LDA gives CeIn (P4/mmm) a volume of 24.0 Å3/atom.